[r²SCAN+rVV10] antiparallel BL CaI₂ in the AbC AcB → AbC BaC sliding transition, stacking written from the bottom layer up, anion sites capitalized (remark: not checked against measurements): 2D elastic constant C11 of one layer = 20.8 N/m, 2D elastic constant C12 of one layer = 4.2 N/m